First-principles data

single missing O atom in a stack of amorphous HfO2 between two TiN(001) electrodes with 5.2 further O atoms per nm², in amorphous HfO2, 5.6 Å from the outermost electrode layer at interface 2, site with 3 Hf nearest neighbours, areal density 8.6×10¹³ cm⁻²; r²SCAN (remark: one site in one model; the defect moves or rebonds away from this site; includes another atom's leaving its site); charge state at the electrode Fermi level 2 e; number of electrons the electrode gains from the defect, from Bader analysis 0.62; shortest distance across the vacancy, Hf-Hf 3.34 Å
oxygen vacancy defect in a monoclinic-phase ZrO2(010) capacitor with top and bottom TiN(001) electrodes and 5.5 more oxygen atoms per nm², interface #2, 7.1 Å from the electrode's outermost atomic layer, in the monoclinic phase of ZrO2, CN = 4 (Zr), 9.2×10¹³/cm²; LAK (remark: one site in one model; another charge is nearly as low); charge state at the electrode Fermi level 1 e; number of electrons the electrode gains from the defect, from Bader analysis 0.37